| Crystal | Symmetry | Functional | Result |
|---|---|---|---|
| Rb3Np(PO4)2 | C2/m | r2SCAN | P–O nearest-neighbor distance 1.52 angstrom; Np–O nearest-neighbor distance 2.37 angstrom; Rb–O nearest-neighbor distance 2.77 angstrom |
| SrMn3(CO3)4 | R32 | r2SCAN+U | Bader partial charge averaged over Sr sites 1.69 e; Bader partial charge averaged over Mn sites 1.63 e; Bader partial charge averaged over C sites 2.37 e; Bader partial charge averaged over O sites -1.34 e |
| Ca4Ti4O11 | P1 | r2SCAN+U | ⟨V_Bader⟩(Ca) 11.7 Å^3; ⟨V_Bader⟩(Ti) 8.9 Å^3; ⟨V_Bader⟩(O) 13.1 Å^3 |
| Zr3Fe8Al | P3m1 | r2SCAN | electric field gradient V_zz at Al -0.17 ×10²¹ V/m²; Al quadrupolar asymmetry parameter η_Q 0.00; absolute value of eQV_zz/h at the aluminum nucleus 0.611 MHz; highest ν_NQR(Al) 0.183 MHz |